Computed values

We ran DFT-r2SCAN on AgGeF5 in C2/c, #15 and found that its highest LO frequency of the IR-active modes is 696 cm-1.
When LaMoN3 in R3c, #161 is calculated with r²SCAN + SOC (remark: The undoped crystal's own electrons and holes change the coefficient by 10 μV/K or more up to 10¹⁸ per cm³ at 900 K, and the second set's often at heavier doping and lower temperature too. Those values hang on the gap, and on giving electrons and holes the same relaxation time. r2SCAN usually makes a gap too narrow. HSE06 gives these bands a gap of 1.91 eV), the electrical conductivity per relaxation time σ/τ of the undoped material at 900 K is 0.0052 ×10¹⁸ per Ω m s.
When Gd3CuGeS7 in P63 is calculated with r²SCAN and HSE06, the wavenumber of the most intense infrared band is 241 cm-1, the integrated IR intensity (strongest peak) is 1726 km/mol, the total infrared intensity is 4572 km/mol and the highest LO frequency of the IR-active modes is 440 cm-1.
We ran r²SCAN+rVV10 on MgPSe2S in C2/m, #12 and found that its vibrational Helmholtz energy A_vib at 50 K is 42 meV per atom, its vibrational Helmholtz energy A_vib at 100 K is 39 meV per atom, its vibrational Helmholtz energy A_vib at 200 K is 23 meV per atom, its vibrational Helmholtz energy A_vib at 298 K is -3 meV per atom, its vibrational Helmholtz energy A_vib at 600 K is -122 meV per atom and its vibrational Helmholtz energy A_vib at 1000 K is -338 meV per atom.
We ran DFT-r2SCAN on Sr2ZnSnO5 in Cmc2_1, #36 (remark: signs depend on the cell's orientation) and found that its piezoelectric coefficient d15 is 0.6 pC/N, its piezoelectric coefficient d24 is -1.3 pC/N, its piezoelectric coefficient d31 is 1.4 pC/N, its piezoelectric coefficient d32 is -7.7 pC/N and its piezoelectric coefficient d33 is 30.7 pC/N.
We ran DFT-r2SCAN on CaCu2S2 in P-3m1, #164 and found that its temperature derivative of the energy gap at 300 K is -0.36 meV/K, its band gap ZPR is -104 meV, its band-gap renormalisation ΔEg at T = 300 K is -163 meV, its thermal shift of the energy gap on going from 0 to 300 K is -59 meV and its mean optical dielectric constant is 7.40.
We ran r²SCAN + SOC on electron transport in Te2SO7 in Pmn2_1, #31 and found that its maximum S²σ/τ at 300 K is 10 ×10¹⁰ W/(m K² s), its maximum S²σ/τ at 600 K is 15 ×10¹⁰ W/(m K² s) and its maximum S²σ/τ at 900 K is 17 ×10¹⁰ W/(m K² s).
When CuAuS in Cmcm is calculated with DFT-HSE06, the ε_inf is 7.93, the refraction index is 2.82, the birefringence magnitude is 0.702, the normal-incidence reflectance below the band gap is 0.226 and the electronic part of the polarisability (αel) is 10.3 Å³ per formula unit.
When Sr2Ni2ZrS5 in C2/m, #12 is calculated with DFT-r2SCAN, the vibrational Helmholtz energy A_vib at 50 K is 34 meV per atom, the vibrational Helmholtz energy A_vib at 100 K is 30 meV per atom, the vibrational Helmholtz energy A_vib at 200 K is 13 meV per atom, the vibrational Helmholtz energy A_vib at 298 K is -16 meV per atom, the vibrational Helmholtz energy A_vib at 600 K is -144 meV per atom and the vibrational Helmholtz energy A_vib at 1000 K is -374 meV per atom.
When CaBi2Se4 in R-3m, #166 is calculated with r²SCAN+rVV10 (remark: without LO-TO splitting), the top zone-centre optical mode is 229 cm-1.
We ran DFT-r2SCAN on Ag2HgSiSe2S2 in C2 (remark: signs depend on the cell's orientation) and found that its electrooptic constant r43 is 11.8 pm/V, its electrooptic constant r32 is 11.7 pm/V, its electrooptic constant r22 is 6.98 pm/V, its electrooptic constant r52 is 4.33 pm/V, its electrooptic constant r41 is 3.30 pm/V and its electrooptic constant r63 is 3.30 pm/V.
We ran r²SCAN + SOC on holes in kesterite copper magnesium tin selenide (remark: The undoped crystal's own electrons and holes change the coefficient by 10 μV/K or more up to 10¹⁸ per cm³ at 300 K, up to 10¹⁹ at 600 K and up to 10²⁰ at 900 K, and the second set's often at heavier doping and lower temperature too. Those values, of which some even have their sign reversed, hang on the gap, and on giving electrons and holes the same relaxation time. r2SCAN usually makes a gap too narrow. HSE06 gives these bands a gap of 0.93 eV) and found that its thermopower at 600 K for a doping level of 1e+18 cm⁻³ is -118 uV/K, its thermopower at 600 K for a doping level of 1e+19 cm⁻³ is 315 uV/K, its thermopower at 600 K for a doping level of 1e+20 cm⁻³ is 298 uV/K and its thermopower at 600 K for a doping level of 1e+21 cm⁻³ is 137 uV/K.